Simulation summary

BeHg3Te3S (Pm, no. 6) was studied in HSE06, where its computed energy gap equals 0.36 eV.
Within r2SCAN, the neutral Va_V defect (site 1 of 2) in V2W3N5 (Cm, no. 8) (30-atom cell, μi = μi(pure element)) is found to have an E_f of 0.52 eV.
Within r2SCAN, the In_V defect in A15-type V3Ge (1-in-24 replacement) is found to have a substitution energy E_sub of 1.39 eV.
The (110) surface of Y3NbRu4 (P4/mmm, no. 123) (4.6-Å-thick slab) was studied in HSE06, where its E_vac − EF equals 2.87 eV.
The (11-20) surface of AuAgCuIn (P3m1, no. 156) (8.9-Å-thick slab) was studied in PBEsol, where its E_vac − EF equals 4.35 eV.
The (110) surface of WTiO4 (Pmc21, no. 26) (3.6-Å-thick slab) was studied in HSE06, where its computed energy gap equals 1.42 eV.
Within r2SCAN, the neutral Ga_Co defect in BaCo2Ga9 (P6/mmm, no. 191) (24-site supercell) is found to have an average displacement of first-nearest-neighbor atoms away from the defect site of 0.061 Å and a max. displacement of host atoms of 0.146 Å.
The (010) surface of Ga2SSeTe (Cm) (5.8 Å film) was studied in LDA (remark: doubtful: it includes the strain energy of another functional's geometry), where its surface energy equals 0.57 J/m².
Within PBEsol, MgGa12 (Im-3, no. 204) is found to have a heat of formation of -0.01 eV per atom.
The neutral Mo_Pt defect in Mo2RhPt (P4/mmm, no. 123) (32-atom cell, μi = μi(pure element)) was studied in PBEsol, where its E_f equals 1.38 eV.
Within rMS-RPBEl, Ga substituting for Sn in Cu2CdSnS2Se2 (Fmm2) (1 in 4) (remark: doubtful: it includes the strain energy of another functional's geometry) is found to have a substitution energy E_sub of -0.55 eV.
The (010) surface of In2ZrF6 (C2/m, no. 12) (11.6-Å-thick slab) was studied in HSE12s, where its E_vac − E_VBM equals 6.96 eV.
Within r2SCAN+D3(BJ)+SOC, the neutral Vac_Se defect (site 3 of 5) in ordered GaTe0.375Se0.625 (Cm, no. 8) (32-atom cell, μi = μi(pure element)) (remark: doubtful: it includes the strain energy of another functional's geometry) is found to have an E_f of 3.40 eV.
The (010) surface of Li3TaO4 (C2/m, no. 12) (6.1-Å-thick slab) was studied in mBEEF, where its E_vac − E_VBM equals 7.29 eV.
Within r2SCAN, a neutral Ga-on-Al antisite (site 1 of 4) in Ga2Al4P3As3 (Pm) (24-atom cell, from the pure elements) is found to have an E_f of 0.43 eV.
Au4GeBi2 (P21/m, no. 11) was studied in PBEsol, where its density of electronic states g(E) within roughly 0.4 eV on either side of the Fermi level equals 0.400 states/eV per atom.